Simulation summary

the gas-phase dissociation Mo(NtBu)2(OH)⁺ → Mo(NtBu)2 + OH⁺
functional: ωB97M-V//ωB97X-D3(BJ)
remark: not checked against measurements; a ground state's spin is unsure
dissociation energy at 0 K: 10.70 eV

gas-phase dissociation Ir(thd)⁺ → Ir + thd⁺ (rearranged), thd: 2,2,6,6-tetramethyl-3,5-heptanedionato
functional: ωB97M-V//ωB97X-D3(BJ)
remark: not checked against measurements; includes a large, rough spin-orbit shift
dissociation energy at 0 K: 2.66 eV